Computed values

Formula  Symmetry  Case  Theory  Remark  Result
2H-AlN  -  Mn_Al center, net spin moment: 3 μB for charge +1, 4 μB for charge 0  r2SCAN  from an extrapolated curve; such barriers missed their lab check, and real ones can be far lower  ΔEb for hole capture, q = 0 (classical, from potential energy curves along the configuration coordinate) 0.11 eV
amorphous In-Ga oxide (In:Ga = 1:1)  -  O atom (bonded to 2 In and 1 Ga; 3.51 Å from the defect) at interstitial H (charge -1; as H on metal; nearest metals In at 1.8 Å, In at 2.2 Å, In at 2.5 Å, Ga at 3.0 Å and Ga at 3.2 Å)  r2SCAN  not checked against measurements; a learned potential made the glass; usually not the lowest form at this charge; without the cell's charged background, about 0.2 eV higher per unit of positive charge; with the core hole its sign may differ  initial-state ΔBE(O 1s) vs. the O mean in the defect-free film -0.45 eV; O 1s binding energy shift without final-state effects, relative to the same atom in the absence of the defect -0.04 eV
a shorted capacitor of polar (Pca21) Hf0.5Zr0.5O2 (001) between N-ended TiN(111) electrodes  -  8 cation planes thick, ordered alloy, rock-salt TiN strained to fit the film, abrupt single-domain model, polarization counted from cubic fluorite, with 1/2 O removed for each outermost cation at its top interface  RPBE on r2SCAN+rVV10 geometries  not checked against measurements; an electrode reconstructed; such voltages were far off in lab checks, mostly with the wrong sign  built-in voltage Vbi (top minus bottom electron barrier, D = 0) -0.66 V
lone vanadium atom on a free-standing one-layer 1H-MoTe2 membrane with one missing Te atom in the top face  -  as-landed position, atom supplied from below  r2SCAN+rVV10  this method missed its lab check  height relative to the layer mid-plane (negative below) -3.25 Å
As on Ga's site near the interface of Al2O3 on As-terminated In0.5Ga0.5As(001)  -  5.4 Å into the In0.5Ga0.5As from interface 2, the lower As-terminated (001) face of In0.5Ga0.5As against Al2O3, at a site bonded to 4 As  r2SCAN  one site in one model; one charge is only metastable; not converged with the cell's size; the same calculation in HSE06 missed its lab check  Fermi level position above the In0.5Ga0.5As VBM where the stable charge state changes between 0 and -2 0.68 eV; Fermi level position above the In0.5Ga0.5As VBM where the stable charge state changes between -1 and -2 0.46 eV
HCOOH* decomposition to CHOH* and O* on the (111) face of rhodium carrying 1.9 acetylacetonate groups per square nanometer  -  1.57 nm² cell, acac: acetylacetonate  RPBE//rev-vdW-DF2  not checked against measurements  reaction energy with each species adsorbed separately 0.58 eV
V_N–2F complex near the SiO2/GaN(1-100) interface  -  0.5 Å deep in GaN, measured from interface 1  HSE06  one site in one model  total spin moment in charge state +1 0.00 μB
PtAl2  Fm-3m  Ni on Al's site  RPBE on r2SCAN geometries  not checked against measurements  solution energy of Ni relative to bulk Ni and bulk Al 1.28 eV
clean Al(111) single-crystal surface  -  ordered monolayer of the phosphonic acid C12H11O3P (R-PO(OH)2 → RPO3H* + ½ H2, R = biphenyl-4-yl), 2-molecule cell, 4.84 molecules/nm²  BEEF-vdW on rev-vdW-DF2 geometries  not checked against measurements; a thicker slab binds a little more weakly  reaction energy per molecule relative to the uncoated surface and gas-phase molecules (negative = favorable) -2.34 eV
splitting of Ru(CO)4* into Ru(CO)3* and CO* on the (0001) face of ruthenium with preadsorbed hydrogen at 9.8 × 10¹⁴ cm⁻²  -  supercell area of 1.02 nm²  harmonic transition-state theory on optB88-vdW//rev-vdW-DF2  the same calculation in rev-vdW-DF2 missed its lab check on clean surfaces' barriers; may be too fast, as any rise to the separated fragments isn't counted  common logarithm of the reaction probability per surface collision from the gas phase at 300 °C, layer blocking not included 0.0
*Co(CH2CHCH2)(CO)3 → *Co(CO)3 + *CH2CHCH2 on CoSi(100) (Co/Si-terminated, Si precoverage 14.1 nm⁻²)  -  supercell area of 1.56 nm²  harmonic transition-state theory on RPBE//rev-vdW-DF2  the barrier may be far too high, as the path may not begin at the reactant's lowest pose; the surface itself rearranges; DFT didn't follow the whole path; may be too fast, as any rise to the separated fragments isn't counted  log10 of the reactive uptake coefficient per gas-surface collision at T = 300 °C -15.3
reaction AlH3(N(CH3)3)* → AlH3* + N(CH3)3* on Al-terminated θ-CuAl2(001) precovered with 0.5 iPr-amd per nm²  -  1.83 nm² cell, iPr-amd: N,N'-diisopropylacetamidinate  harmonic transition-state theory on optB88-vdW//rev-vdW-DF2  the same calculation in rev-vdW-DF2 missed its lab check on clean surfaces' barriers; only an estimate, as no saddle converged; may be too fast, as any rise to the separated fragments isn't counted  log10 k_fwd (s⁻¹) at 200 °C 6.7; log10 k_fwd (s⁻¹) at 300 °C 7.8; log10 k_fwd (s⁻¹) at 400 °C 8.7; common logarithm of the reaction probability per surface collision from the gas phase at 300 °C, layer blocking not included 0.0
a single W adatom on two layers of pseudomorphic Ru on Ir(111)  -  -  transition-state theory on RPBE with r2SCAN+rVV10's prefactor  not checked against measurements; the added element's arrangement is assumed  rate constant k_hop(25 °C) per path, easiest direction 550 s⁻¹; rate constant k_hop(100 °C) per path, easiest direction 47000 s⁻¹; rate constant k_hop(250 °C) per path, easiest direction 7.6e+06 s⁻¹; rate constant k_hop(400 °C) per path, easiest direction 1.3e+08 s⁻¹
cubic Mo  Im-3m, cubic  pair of substitutional copper (replacing molybdenum) and interstitial carbon atoms, 108-site cell, d_pair = 3.52 Å, 2 host neighbors in common, CN(C–Mo) = 6  r2SCAN  not checked against measurements; the interaction reaches far, so further shells and periodic images may matter  E_bind (> 0 attractive, < 0 repulsive) 0.184 eV
ordered Hf0.5Zr0.5O2  Pc, monoclinic  (Y_Hf–W_Hf) defect complex, ordered phase of the alloy, minimum-energy defect configuration at each q  HSE06  it may have changed its form; not checked against measurements  ΔE_form (+2% biaxial strain, (001) plane, q = +1, EF at VBM) -309 meV
clean In0.5Ga0.5As(110) surface  -  surface Ga atom (bonded to 3 As, and to O of the adsorbate; 0.6 Å below the adsorbate-free surface's top heavy atom) beside intact adsorbed iPrOH, surface coverage 0.69 nm⁻²  PBEsol ΔSCF on r2SCAN+rVV10 geometries  its lab check passed, but had no case like this; the alloy is an ordered stand-in  binding energy offset of the gallium 2p3/2 photoemission peak from the substrate's own peak 0.10 eV
tetragonal Ru2Al3  I4/mmm, tetragonal  lanthanum impurity atoms dissolved, Δμi ≤ 0 and vacancy E_f ≥ 0 as the only bounds on the rich limits, no limits from other compounds  optB86b-vdW on r2SCAN geometries  the same calculation in r2SCAN missed its lab check  equilibrium Ea for Ru-vacancy-assisted diffusion from the ground-state site, Ru-rich 6.91 eV; activation energy for Al-vacancy-mediated diffusion at equilibrium under Ru-rich conditions, referenced to the most stable site 2.82 eV; activation energy for Ru-vacancy-mediated diffusion at equilibrium under Al-rich conditions, referenced to the most stable site 2.92 eV; equilibrium Ea for Al-vacancy-assisted diffusion from the ground-state site, Al-rich 4.41 eV
gaseous Mo(NH2)Cl3  -  -  ωB97M-V//ωB97X-D3(BJ)  the singlet is spin-contaminated, so the true gap may be twice this  singlet–triplet gap (ES − ET) 28.5 kJ/mol
In2O3 (amorphous)  -  reaction In-O + H2 → In-H + H-O of one molecule with one In-O bond, for one 2.11 Å In–O linkage taken as typical, its attacked In having 5 bonds to O and its outgoing O bridging 4 In at 99°, 117° and 126° to the linkage  transition-state theory on r2SCAN+rVV10  not checked against measurements; a learned potential made the glass; other bonds change too; reducing the cations instead may be far more favourable; no tunnelling or back reaction  common logarithm of the preexponential factor A in s⁻¹ (T = 25 °C, zero-point contribution included) 14.8; common logarithm of the preexponential factor A in s⁻¹ (T = 400 °C, zero-point contribution included) 13.9; common logarithm of the preexponential factor A in s⁻¹ (T = 900 °C, zero-point contribution included) 13.7
hexagonal VN  P-6m2, hexagonal  one Cl atom captured by the V monovacancy, Cl coordination: 6 N + 3 V, vacancy E_f included, Cl ref.: HCl with H2 evolved, V ref.: pure element  RPBE on rescaled r2SCAN geometries  not checked against measurements  solution energy without ZPE correction 10.03 eV; solution energy with zero-point vibrational energy (ZPVE) evaluated at the r2SCAN level 10.03 eV
polar Pca2₁ phase of Hf0.5Zr0.5O2 with 3.12 cat.% Sr and compensating vacancies on 1.56% of O sites  -  (001) epitaxial film, biaxial strain of -2%, alloy modelled by one Zr16Hf15SrO63 SQS, spatially uniform switching where the spacer layers turn polar and the polar layers turn into spacers  HSE06 on r2SCAN+rVV10 geometries  -  calculated energy gap (at the transition state) 5.38 eV
otherwise H-covered 4H-SiC(000-1) with bilayer steps  -  reaction H(g) + F* → HF(g) (abstraction by a radical) at a surface Si atom at a step's edge, a neighbouring Si bears H, 2.62 nm² cell  ωB97M-V//r2SCAN+rVV10 with a CCSD(T) cluster correction  not checked against measurements  reactant adsorption energy (negative if bound) 0.01 eV; reaction energy ΔE, separated reactants → separated products 0.80 eV; energy of reaction from isolated reactants to adsorbed products, before any product desorbs 0.48 eV; ΔE_des of the gaseous product 0.32 eV
amorphous indium gallium zinc oxide with an atomic ratio of In:Ga:Zn = 1:1:2  -  H atom (neighbours Zn at 1.64 Å (which has 3 O), Ga at 2.02 Å (4 O); nearest O at 2.39 and 2.65 Å) at an O vacancy with one H 3.1 Å away (charge -1; as H on metal; the missing O was bonded to 1 In, 1 Ga and 2 Zn; the metals nearest to the vacant site are In at 1.7 Å, In at 2.1 Å, Zn at 2.2 Å, Ga at 2.7 Å and Zn at 3.2 Å)  r2SCAN  such values missed their lab check, which had only other elements; a learned potential made the glass; metals trap two of the electrons, and in HSE06 such forms are almost never as stable as charge +1; includes a lasting rearrangement of the glass  C_Q(²H) 0.057 MHz; quadrupole asymmetry parameter η 0.23
BN  F-43m  Mg on B's site next to interstitial H, charge +1, spin 1/2, about Cs symmetry, nucleus: N with 3 B at 1.50 to 1.52 Å and 1 Mg at 1.83 Å, 2.99 Å from the atom with the most spin, mean of 2 alike  HSE06  probably depends on the cell's size  ¹⁴N principal hyperfine coupling constant (smallest in magnitude) -1.35 MHz; ¹⁴N A-tensor eigenvalue of intermediate magnitude -1.37 MHz; largest-magnitude principal component of the nitrogen-14 hyperfine interaction 7.92 MHz; core-polarization contribution to the ¹⁴N isotropic hyperfine coupling constant -3.00 MHz